Within optPBE-vdW, Si substituting for Al (site 3 of 3) in Au8Al3 (R-3c) (1 in 12) is found to have a density of states within about 0.4 eV of the Fermi energy of 0.212 states/eV per atom.
Within HSE06 hybrid DFT, Mo substituting for Pt in fluorite-type PtAl2 (Fm-3m) (1 in 16) is found to have a density of states within about 0.4 eV of the Fermi energy of 0.335 states/eV per atom.
trigonal RhNiP (P31m) was studied in r2SCAN+SOC, where its density of states within about 0.4 eV of the Fermi energy equals 0.435 states/eV per atom.
Within optB88-vdW, trigonal ordered Hf0.6Zr0.4S1.6Te0.4 (P-3m1) is found to have a density of states within about 0.4 eV of the Fermi energy of 0.251 states/eV per atom.
Within optPBE-vdW, substitutional Pt on the Ru site in tetragonal RuSn2 (I4/mcm) (1/8 substitution) is found to have a density of states within about 0.4 eV of the Fermi energy of 0.579 states/eV per atom.
Within HSE06 hybrid DFT, cubic V6WGe (Pm-3) is found to have a density of states within about 0.4 eV of the Fermi energy of 0.587 states/eV per atom.
tetragonal Ti3RhPt2 (P4/mmm) was studied in BLYP, where its density of states within about 0.4 eV of the Fermi energy equals 1.106 states/eV per atom.
Substitutional P on the N site in trigonal LaVN2 (P3_1) (1/18 substitution) was studied in HSE12s, where its density of states within about 0.4 eV of the Fermi energy equals 0.453 states/eV per atom.